First-principles data

At the LDA level, the zirconium tungsten carbide ZrWC (P4_2/mcm, no. 132) shows a near-Fermi-level density of states (DOS, window half-width ≈ 0.4 eV) of 0.470 states/eV per atom.

At the rSCAN level, Mn2SSe (P3m1, no. 156) (remark: not the ground state) shows a maximum atom-resolved spin moment of 4.395 μ_B.

According to GGA-PBE, ZrGeO4 (Cmmm) has an electron effective mass of 0.35 m0.

According to MACE-MPA-0 (machine-learned potential), BiSbSe3 (Immm, no. 71) (remark: without LO-TO splitting) has a highest optical phonon frequency at Γ of 160 1/cm.

At the GGA-PBEsol level, an atomically thin sheet of tungsten disulphide (WS2) (biaxial in-plane strain ε = +2%) shows a softest optical mode frequency at q = 0 (negative if unstable) of 290.7 1/cm.

According to GGA-PBEsol, Ga2NP (R3m, no. 160) has a volumetric mass density of 4.922 g/cm³, a mean NN distance of 2.065 Å, a cell length a of 3.510 Å, a unit-cell parameter c of 17.50 Å and a first-shell ⟨d⟩ at the Ga site of 2.063 Å.

According to PET-OMat-S (machine-learned potential), intermetallic LiZn (Pm-3m, no. 221) has an elastic modulus C44 of 43.28 GPa and a ν (Hill average) of 0.280.

At the PET-OMAD-S (machine-learned potential) level, LaZnPO (P4/nmm, no. 129) (biaxially strained by -1% in the (100) plane) shows a strain energy of 1.381 meV per atom and a mean in-plane stress σ∥ (positive = tensile) of -1.279 GPa.

At the PBE+D3(BJ) level, Li2CuBr3 (P-3m1) shows an atomic volume of 19 A^3/atom.

According to rVV10, ScGe2SbTe5 (P3m1) has an atomic volume of 31 A^3/atom.

At the GGA-PBE level, Hf3Zr3Ti2O16 (C2) (+1% biaxial strain in the (010) plane) shows a theoretical min. direct gap of 3.453 eV.

At the GGA-PBE level, intermetallic PrAlSn (I4_1md, no. 109) (biaxially strained by +3% in the (001) plane) shows an atomic volume of 28 A^3/atom.